{"compound": "orthorhombic Cs3NpS4", "space_group": "Cmmm, no. 65", "method": "r2SCAN+rVV10", "largest sphere-integrated spin magnetic moment [Bohr magnetons]": 2.38}
{"compound": "CrGa2", "space_group": "P4/mmm", "method": "DFT-r2SCAN", "largest sphere-integrated spin magnetic moment [Bohr magnetons]": 2.68}